DFT results

- low-density amorphous InGaZnO₄ (5.24 g/cm³), O atom (bonded to 2 Ga and 1 Zn; 2.24 Å from the defect) at interstitial H (charge +1; as a hydroxyl; nearest metals Ga at 2.4 Å, Zn at 2.7 Å, Zn at 2.9 Å, Zn at 2.9 Å and Ga at 3.1 Å): r2SCAN (remark: not checked against measurements; a learned potential made the glass; without the cell's charged background, about 0.2 eV higher per unit of positive charge; with the core hole its sign may differ) initial-state O 1s binding-energy shift (relative to its element's mean in the defect-free film) 0.27 eV, initial-state O 1s binding-energy shift (relative to the same atom without the defect) 0.14 eV
- In-Ga-Zn oxide (amorphous, 5:1:3 metal atomic ratio), In atom (bonded to 5 O; to 6 O without the defect; 3.33 Å from the defect) at an O vacancy holding two H (charge +2; as one H on metal and a hydroxyl; the missing O was bonded to 3 In and 1 Ga; nearest metals Ga at 1.8 Å, In at 2.3 Å, In at 2.3 Å, In at 2.3 Å and In at 3.5 Å): r2SCAN (remark: such values missed their lab check, which had only other elements; a learned potential made the glass) quadrupole coupling C_Q of ¹¹⁵In 318 MHz, field-gradient asymmetry η 0.40
- In-Ga-Zn oxide (amorphous, 4:1:1 metal atomic ratio), O atom (bonded to 3 In and 1 Ga; 3.60 Å from the defect) at an O vacancy (charge +2; the missing O was bonded to 3 In and 1 Zn; nearest metals Zn at 2.1 Å, In at 2.4 Å, In at 2.7 Å, In at 2.8 Å and Ga at 3.2 Å): r2SCAN (remark: such values missed their lab check; a learned potential made the glass; includes a lasting rearrangement of the glass) quadrupole coupling C_Q of ¹⁷O 2.76 MHz, field-gradient asymmetry η 0.85
- crystalline InAs (F-43m) containing 6.25 Mg_In impurities per hundred In sites (1.1×10²¹ cm⁻³), periodic array of neutral dopants, at the undoped r2SCAN+rVV10 lattice, no spin-orbit coupling: HSE06 on r2SCAN geometries (remark: not checked against measurements) number of free holes per dopant 1, computed band gap of the undoped host 0.377 eV
- the reactant complex of the gas-phase abstraction Ta((CH3)3CN)(N(CH3)2)3 + H → Ta((CH3)3CN)(CH3NCH2)(N(CH3)2)2 + H2, doublet: r2SCAN-D4//ωB97X-D3(BJ) (remark: not checked against measurements) enthalpy at 298 K relative to the separated reactants -59.1 kJ/mol
- AlN(0001), with OH on three in four of the top Al atoms and H2O on the rest, etch step *Al + *OH + HF(g) + H2O(g) → *Al-F + H2O(g) + H2O(g) (HF turning OH into H2O, with H2O as the proton's relay), 1.00 nm² cell: RPBE//r2SCAN+rVV10 (remark: not checked against measurements; a lower path may exist; other bonds change too; the polar slab has an unscreened field; the surface is metastable, as it has a lower form) activation barrier (from an intermediate) 0.90 eV, transition-state energy (relative to the separated reactants) 0.30 eV, reverse barrier (from the adsorbed products) 0.73 eV, overall barrier (largest rise from any state to a later one, desorption included) 0.90 eV
- Si(100)-2×1 fully covered by Cl-Si-Si-Cl dimers, one impact of a neutral 35 eV Ar atom, incident along the normal, aimed at a point 0.1 Å from the highest Si atom, on a line that passes 0.75 Å from Cl 1.9 Å above the top and 0.10 Å from Si at the top, slab at 0 K, depths below the host's highest atom, negative above it: r2SCAN molecular dynamics (remark: one trajectory, not a mean) kinetic energy of the slab (at 311 fs) 8.86 eV, kinetic energy of the slab (at 521 fs) 6.80 eV
- clean Au(100) surface after uptake of 3.0 Br atoms/nm², reaction 1/2 Br2(g) → Br(surface), 1.34 nm² cell: rev-vdW-DF2//r2SCAN+rVV10 (remark: r2SCAN+rVV10 missed its lab check) mean reaction energy (from zero up to this coverage) -1.28 eV, mean reaction energy (from 0.7 per nm² up to this coverage) -1.29 eV
- clean Mo(110) surface, reaction MoO2Cl2 → MoOCl* + O* + Cl* (in which further bonds part too), 1.12 nm² cell: r2SCAN+rVV10 (remark: a structure isn't fully relaxed; other bonds change too) Mo-O distance at the transition state (a bond that the reaction breaks) 2.66 Å, lower bound on the transition state's imaginary frequency 97 cm-1
- clean Cu(111) surface, reaction MoO2Cl2 → MoO2Cl* + Cl* at a full inhibitor layer of butanethiol (bound by BuSH → C4H9S* + ½ H2; 6.1 per nm²), less one molecule per cell,, 1.48 nm² cell: rev-vdW-DF2//r2SCAN+rVV10 (remark: not checked against measurements; the inhibitors move aside, over an unknown barrier) reaction energy (from the separated reactants to the adsorbed products) -0.70 eV
- the gas-phase dissociative ionization e⁻ + Ge(OEt) → Ge⁺ + OEt + 2 e⁻: r2SCAN-D4//ωB97X-D3(BJ) (remark: not checked against measurements; a structure keeps a stray imaginary mode) thermochemical threshold energy at 0 K 11.54 eV
- Si0.5Ge0.5(100), with OH on each dimer's Si and H on its Ge, on alternate sides of the row, band of the Ge-H stretch of GeH bonded to three Si (one mode per cell), 1.2 nm² cell: PBEsol (remark: not checked against measurements; one random arrangement of the alloy; rough, from few k-points) infrared intensity (per cell, summed over both in-plane directions) 110 km/mol